According to rev-vdW-DF2, the band of the torsion of OH bonded to Si (2 modes per cell) at the reacting site before the step O-H* + MoO2Cl2 → O-MoO2Cl* + HCl on (111) face of silicon with one OH grafted onto each outermost silicon atom (lateral cell size 1.2 nm²) (remark: not checked against measurements; an idealized termination; less sure, as it couples to atoms that were held) has an infrared intensity (per cell, field normal to the surface) of 0.1 km/mol.
At the DFT-r2SCAN level, an O atom (bonded to 2 In and 1 Ga; 3.40 Å from the defect) at interstitial H (charge +1; as a hydroxyl; nearest metals Ga at 2.4 Å, Ga at 2.5 Å, In at 3.0 Å, Ga at 3.2 Å and Ga at 3.3 Å) in a-InGaO (In:Ga = 1:2) (remark: such values missed their lab check; a learned potential made the glass; includes a lasting rearrangement of the glass) shows a quadrupole coupling C_Q of ¹⁷O of -4.45 MHz and a field-gradient asymmetry η of 0.86.
According to PBEsol on HSE06 geometries, the Mg–N complex (Mg(Al)–N(O)) in theta-aluminum oxide (charge +1, spin 1/2, on the O site with 3 Al at a mean 1.83 Å and the Al site with 6 O at a mean 1.93 Å, about C1 symmetry, nucleus: N with 1 O at 1.38 Å and 2 Al at 1.91 to 2.10 Å, part of the defect and with the most spin) has an isotropic ¹⁴N hyperfine coupling a of 18.9 MHz, an axial ¹⁴N hyperfine coupling b (A∥ = a + 2b) of 33.6 MHz, a quadrupole coupling eQVzz/h of ¹⁴N of -6.39 MHz and a net spin on the atom (in its Voronoi cell) of 0.647 electrons.
According to transition-state theory on rev-vdW-DF2//r2SCAN+rVV10, the reaction O-Cr(acac)2* + H2O → O-Cr(OH)(acac)* + Hacac (co-reactant's ligand exchange; following O-H* + Cr(acac)3 → O-Cr(acac)2* + Hacac; the grafted Cr is bonded to one O and one OH of the surface) on α-cristobalite SiO2(101) with 4.9 single silanols per nm² (1.63 nm² cell) (remark: r2SCAN+rVV10 missed its lab check on barriers; a lower path may exist; the products lie above the transition state; the saddle may be that of another motion) has a log10 of the rate of crossing the barrier in s⁻¹ (from the gas at 1 Torr, per free site, 100 °C) of -3.4, a log10 of the rate of crossing the barrier in s⁻¹ (from the gas at 1 Torr, per free site, 200 °C) of -2.3, a log10 of the rate of crossing the barrier in s⁻¹ (from the gas at 1 Torr, per free site, 300 °C) of -1.7, a log10 of the rate of crossing the barrier in s⁻¹ (from the gas at 1 Torr, per free site, 400 °C) of -1.2, a log10 of the rate constant of crossing the barrier in s⁻¹ (from the adsorbed state, 100 °C) of -2.1 and a log10 of the rate constant of crossing the barrier in s⁻¹ (from the adsorbed state, 200 °C) of 1.0.